Simulation summary

SrMg₂O₃ (Immm), using the BaMg₂O₃ cell parameters / DFT (LDA) / calculated Eg: 2.86 eV
CaSnTi₂O₆ (Amm2) / DFT-HSE06 / calculated Eg: 2.83 eV
BaPb₂F₆ (Immm) / DFT-HSE06 / calculated Eg: 5.82 eV
Cd2Mg2SeTe3 (Pmm2) / DFT-PBEsol / calculated Eg: 1.20 eV
ordered Mg₀.₅Cd₀.₂₅Zn₀.₂₅Se₀.₇₅S₀.₂₅ (Cm) / HISS / calculated Eg: 3.19 eV
BaBiSbO6 (P312), on the lattice of BaBiAsO6 / MN12-SX / calculated Eg: 3.97 eV
BaCuBiTe3 (P21/m) / DFT-HSE06 / calculated Eg: 1.29 eV
FeCN₂ (P6̄m2) / DFT-r2SCAN (remark: doubtful: the run may have ended in a false, metastable or unconverged electronic or spin state) / calculated Eg: 0.00 eV